an isolated pair of neutral Cs and Lu atoms, lowest electronic state found, the interaction energy over the bare nuclei's repulsion by scalar-relativistic r2SCAN (remark: not checked against measurements) => φ(r = 1.5 Å) 0.00119, φ(r = 1.6 Å) 0.000900, φ(r = 1.8 Å) 0.000516, φ(r = 2 Å) 0.000292, φ(r = 2.2 Å) 0.000160, φ(r = 2.4 Å) 8.26e-05
atomic silicon on Ir(100), 1.7 Si atoms/nm², most stable site by rev-vdW-DF2 (remark: the real surface reconstructs, unlike this one) => Si z-coordinate relative to the top atoms of the clean slab (positive towards vacuum) 1.43 Å, nearest-neighbor Si–Ir distance 2.41 Å, Bader charge on Si 0.87 e
an extra Ru atom in amorphous TiSi, relaxed from the largest voids, mean over sites by r2SCAN (remark: not checked against measurements; a learned potential made the glass) => heat of solution relative to bulk Ru -1.14 eV
Si nitride Si-N scission by NH3 (Si(OH)3-N(SiH3)2 cluster, aqueous phase), 3 further explicit waters, etchant at 1 mol/L, associative path by PBE0-D3(BJ)/SMD//B3LYP-D4 (remark: this method missed its lab check; the change with temperature is unreliable; ωB97M-V's Si-N barriers are far below those from measured etch rates) => log10 of the pseudo-first-order Eyring rate constant per bond in s⁻¹ at 80 °C and 1 mol/L etchant -5.6
amorphous Al2O3 with 7.2 OH groups/nm², F atom (bonded to C, and to Al of the surface) of intact adsorbed CH2F2, coverage 0.90 per nm² by PBEsol ΔSCF on r2SCAN+rVV10 geometries (remark: its lab check passed, but had no case like this; one small patch, and a learned potential made the glass; the surface is metastable, as it has a lower form) => F 1s core-electron binding energy (CEBE) from the adsorbate-free substrate's vacuum level on a scale anchored to one measured line 693.50 eV
EtI adsorbed on bare Mo(110), coverage 0.89 per nm², intact by r2SCAN+rVV10 (remark: at best metastable, as a reacted form is lower in r2SCAN+rVV10) => deformation energy of the surface 0.08 eV, adsorbate distortion energy 0.11 eV, adsorbate-surface interaction energy E_int at the adsorbed geometry -1.75 eV, nonlocal dispersion contribution to the adsorption energy -0.45 eV
clean Si(001)-2×1, strained by −1.5% in its plane, reaction Bi (second layer) + Si (top layer) → Bi (top layer) + Si (second layer) (direct exchange between the top two layers; the two bonded atoms swap places directly, with no adatom or vacancy to help), 2.29 nm² cell by RPBE//r2SCAN+rVV10 (remark: not checked against measurements) => E_rxn -1.60 eV
m-hafnium oxide, substitutional C impurity at the O site, charge +1, spin 1/2, on the O site with 3 Hf at a mean 2.08 Å, about C1 symmetry, nucleus: O with 1 C at 1.46 Å and 3 Hf at 2.20 to 2.22 Å, 1.46 Å from the atom with the most spin by HSE06 => p-orbital spin population in the atom's PAW sphere 0.041 electrons
O vacancy in amorphous Al2O3 stack with Ru(0001) electrodes, 2.1 Å from the electrode's outer plane at interface 1, at a site bonded to 2 Al + 1 Ru, 10.5×10¹³ per cm² by LAK (remark: one site in one model; only its sign was checked against measurements) => change in n-type Schottky barrier height, ΔSBH_n (positive with rising EWF) -0.51 eV
one H2 molecule on free-standing monolayer h-BN with a six-atom hole (one ring) whose 6 rim atoms each carry one H by transition-state theory on RPBE-D3(0) on r2SCAN+rVV10 geometries (remark: not checked against measurements; rough, by a factor of ten or more; no tunnelling) => log10 k (through-sheet barrier-crossing rate k in s⁻¹ per opening, from gas at 1 bar, 25 °C) -2.1, log10 k (through-sheet barrier-crossing rate k in s⁻¹ per opening, from gas at 1 bar, 400 °C) 3.2
the gas-phase ion-pair formation e⁻ + MeOCH2CH2OMe → CH3OCH2CH2⁺ (rearranged) + OCH3⁻ + e⁻, parent molecule: 1,2-dimethoxyethane by CCSD(T)//ωB97X-D3(BJ) (remark: not checked against measurements) => thermodynamic energy threshold E_thr at 0 K 8.04 eV
wurtzite gallium nitride (P63mc), substitutional Ca impurity at the Ga site, charge -1, no free-carrier scattering, 1e20 defects/cm³ by PBEsol (partly with r2SCAN force constants) + T-matrix and Boltzmann transport (remark: the same calculation in r2SCAN missed its lab check on dopants that give free carriers; the defect's scattering is probably a little low) => mean phonon-defect scattering rate at 1 THz (force-constant perturbation only) 0.17 ns⁻¹, mean phonon-defect scattering rate at 1.5 THz (force-constant perturbation only) 0.98 ns⁻¹, mean phonon-defect scattering rate at 2 THz (force-constant perturbation only) 4.0 ns⁻¹, mean phonon-defect scattering rate at 3 THz (force-constant perturbation only) 80 ns⁻¹, mean phonon-defect scattering rate at 4 THz (force-constant perturbation only) 72 ns⁻¹, mean phonon-defect scattering rate at 6 THz (force-constant perturbation only) 27 ns⁻¹
cubic scandium oxide, N–H defect pair (N(O)–H(i)), charge 0, C1 symmetry, local vibrational mode: the 2nd highest of 2, a bend or wag of H across its bond to N by r2SCAN => harmonic vibrational frequency 933 1/cm
near-interface Si dangling bond with three C back-bonds at nitrided SiO2 on polar-face 4H-SiC, 0.7 Å into the 4H-SiC from interface 1, the Si face, (0001), of 4H-SiC against nitrided SiO2, total charge 0, reaction: Si• + HF → Si-F + H by r2SCAN+rVV10 (remark: one path at one site in one model; the products have a lower arrangement; not checked against measurements) => reverse barrier 1.05 eV
Ti(HN(CH3)2)Cp(NH) adsorbed on N/Ti-terminated TiN(100) by optB88-vdW//rev-vdW-DF2 (remark: the same calculation in rev-vdW-DF2 missed its lab check) => formation energy ΔE_f with respect to solid titanium and gaseous CH4, NH3 and H2 4.21 eV
diamond cubic silicon (Fd-3m), Sb–vacancy pair (E center) (Sb(Si)–V(Si)), net spin 1 μB at charge 0 and 0 μB at charge -1, in a metastable form at charge 0 by r2SCAN (remark: the spin is unsure; may be a broken-symmetry spin state; it has rearranged away from the named sites) => mass-weighted displacement ΔQ between charge states 0 and -1 8.39 amu^½ Å, ΔR_max between charge states 0 and -1 0.68 Å
Al2 Si2 Sr3 (Immm), r2SCAN structure, axes a < b < c by r2SCAN+SOC + Boltzmann transport with a constant mean free path (remark: the same calculation in r2SCAN missed its lab check; so anisotropic that a polycrystal's value can lie far from the mean) => Hall carrier concentration n_H at 295 K (from the magnitude of the mean R_H) 5.10 ×10²² cm⁻³, Hall mobility per nanometre of carrier mean free path (T = 295 K) 0.282 cm² V⁻¹ s⁻¹
single Ir atom on freestanding pristine monolayer 1T-HfS2, where it lands, in a periodic sheet of 48 atoms by r2SCAN+rVV10 => energy of the highest occupied state referenced to the atom-side vacuum level -5.78 eV, lowest unoccupied eigenvalue aligned to the electrostatic vacuum potential on the atom's side -5.45 eV
gaseous SiEt2Cl2, name: dichlorodiethylsilane by binary-encounter-Bethe (BEB) theory on Hartree-Fock orbitals with an ωB97M-V threshold (remark: not checked against measurements) => electron-impact ionisation rate coefficient for Maxwellian electrons at kT = 2 eV 2.7e-16 m³/s, electron-impact ionisation rate coefficient for Maxwellian electrons at kT = 3 eV 2.8e-15 m³/s, electron-impact ionisation rate coefficient for Maxwellian electrons at kT = 5 eV 2.2e-14 m³/s, electron-impact ionisation rate coefficient for Maxwellian electrons at kT = 10 eV 1.3e-13 m³/s
Pca21-phase ZrO2 doped with 6.25% Y and 3.12% Ti (cation-site basis) and containing 1.56% compensating O vacancies (O-site basis), stress-free, one quasi-random Zr29Y2TiO63 cell, single domain, axis 1 the long one and 3 along the polarization as counted from fluorite by r2SCAN+rVV10 (remark: not checked against measurements) => stiffness coefficient C11 353 GPa, stiffness coefficient C22 375 GPa, stiffness coefficient C33 375 GPa, stiffness coefficient C23 127 GPa, stiffness coefficient C13 111 GPa, stiffness coefficient C12 141 GPa
wurtzite AlN with Mg and Zr substituting for 25% and 25% of all cations, respectively, and successively filling neighboring (0001) planes, stress-free, Al24Mg12Zr12N48 cell by r2SCAN+rVV10 (remark: not checked against measurements) => lattice parameter a 3.273 Å, lattice constant c 5.251 Å
amorphous SiO2 with 4.1 OH per nm², reaction [C2H3O2]* + Mo(C6H6)2 → [C2H3O2]Mo(C6H6)* + C6H6 at a full inhibitor layer of acetic acid (bound by AcOH + OH* → C2H3O2* + H2O; 3.4 per nm²), 1.45 nm² cell by rev-vdW-DF2//r2SCAN+rVV10 (remark: not checked against measurements; a structure isn't fully relaxed; one patch of a glass that a learned potential made; the slab has a lower form) => ΔE, separated reactants → separated products 1.29 eV
gas-phase reaction BBr3 + NH3 → BBr2(NH2) + HBr by CCSD(T)//PBE0-D3(BJ) (remark: not checked against measurements) => enthalpy change of the reaction at 298 K -63.9 kJ mol⁻¹
adsorbed SiFI2 on Si-terminated NiSi2(111) by rev-vdW-DF2 => d_min(Si_ads-Si_surf) 2.35 Å, d_F–Si of the adsorbed species 1.61 Å, d_Si–I of the adsorbed species 2.48 Å
hydroxylated monoclinic ZrO2 (-111) surface with a bridging OH density of 4.5 nm⁻², bis(ethylcyclopentadienyl)ruthenium adsorbed on a full inhibitor layer of trimethoxy(propyl)silane (bound by Si(nPr)(OMe)3 + H* → SiC5H13O2* + CH4O; 2.3 per nm²), less one molecule per cell,, 1.33 nm² cell, gas at 10 Pa by transition-state theory on rev-vdW-DF2//r2SCAN+rVV10 (remark: not checked against measurements; with estimated vibrations) => log10 of the equilibrium fractional coverage by the intact molecule at 250 °C, ignoring reactions -5.4
gaseous SnCl2(NEt2)⁺, singlet, in loosely held pieces, cation of: dichloro(diethylamido)tin by ωB97X-D3(BJ) => smallest Sn–Cl separation 2.373 Å, Sn–N interatomic distance 4.788 Å
tetragonal (P42/nmc) Hf0.75Zr0.25O2 with uncompensated vacancies on 4.69% of the O sites, stress-free, one quasi-random Hf24Zr8O61 cell by LDA (remark: not checked against measurements) => pseudocubic lattice parameter, shortest axis 5.001 Å, intermediate pseudo-cubic cell parameter 5.007 Å, longest pseudocubic axis 5.088 Å
the gas-phase dissociative electron attachment e⁻ + MoSCl3 → MoCl3 + S⁻ by r2SCAN-D4//ωB97X-D3(BJ) (remark: not checked against measurements) => thermodynamic energy threshold E_thr at 0 K 2.20 eV
reaction Ru(C2H5)Cp(CO)2* → RuCp(CO)2* + C2H5* on Ru(0001) precovered with 5.0 O per nm², 1.59 nm² cell by optB88-vdW//rev-vdW-DF2 (remark: the same calculation in rev-vdW-DF2 missed its lab check on clean surfaces' barriers) => forward activation barrier from the adsorbed reactant 0.82 eV, transition-state level on the energy profile, with the gas-phase reactant as zero -1.28 eV, TS energy shift, covered minus clean surface, gas-referenced 0.88 eV
Al (aluminum) (Fm-3m), brittle cleavage along a (111) sheet of Mo solutes occupying Al lattice sites, 3.63 Mo per nm² or 1 per 4 primitive cells of the plane, neutral cell, cut between atomic planes 2.30 Å apart, with Mo in the crystal before cleaving by r2SCAN => Bader charge on Mo -1.53 e, d_min(Mo-Al) 2.772 Å, out-of-plane expansion at the sheet -0.10 Å
amorphous Na2Si2O5, reaction Na-O + H2O → Na-OH + H-O of one molecule with one Na-O bond, mean over 3 typical bonds by r2SCAN+rVV10 (remark: this method missed its lab check on reaction energies; a learned potential made the glass; the search is unsure in glasses with a metal; many such bonds gave no path; at some sites the attacked bond doesn't fully break) => product-state energy with the free molecule plus empty glass as the zero of energy (negative = more stable) 0.26 eV
YAG (YAG), substitutional B impurity at the O site by r2SCAN (remark: this charge state isn't settled) => Bader charge of the B atom in charge state +5 2.41 e, Bader charge of the B atom in charge state +3 1.04 e, Bader charge of the B atom in charge state +2 0.19 e, Bader charge of the B atom in charge state 0 -1.23 e, Bader charge of the B atom in charge state -1 -1.92 e, Bader charge of the B atom in charge state -2 -2.33 e